At the DFT (r2SCAN) level, Si substituting for N in In4NP3 (Pmm2) (1 in 4) shows a calculated gap between the highest occupied and lowest unoccupied levels of 0.000 eV.
According to TASK, a neutral vacancy on the O sublattice (VO) (next to 2 Si) in GeSiN₂O (Pmm2, No. 25) (40-atom cell) has a calculated largest gap near EF of 4.820 eV and a calculated gap between the highest occupied and lowest unoccupied levels of 4.820 eV.